First-principles data

| Formula | Symmetry | Functional | Computed largest energy gap near the Fermi level [eV] | Computed HOMO-LUMO gap [eV] |
|---|---|---|---|---|
| trigonal ordered MoS0.25Se1.75 | No. 156 | PBE+D3(BJ) | 0.598 | 0.598 |